First-principles data

Q: What does DFT-r2SCAN give for Cu self-diffusion along the Σ17 (410)[001] symmetric tilt grain boundary in fcc Cu (remark: this method missed its lab check)?
A: The formation energy of a Cu vacancy, E_f^vac is 0.43 eV and the energy of formation of a Cu self-interstitial is 0.26 eV.